First-principles data

Task: estimate the r2SCAN result for substitutional Ag on the Ir site (site 1 of 4) in ScTi2Ir9 (P4/mmm) (x_Ag = 11.1%).
Answer: a-axis lattice constant 3.901 Å, unit-cell edge length c 11.64 Å, mean dopant-site bond length (CN = 12) 2.813 Å and change in cell volume per atom 1.530 %

Q: What does r2SCAN give for substitutional Ca on the Mg site (site 1 of 5) in ordered Mg0.625Zn0.375O (P3m1) (1-in-15 replacement)?
A: The a-axis lattice constant is 3.493 Å, the unit-cell edge length c is 17.13 Å, the mean dopant-site bond length (CN = 5) is 2.223 Å and the change in cell volume per atom is 1.959 %.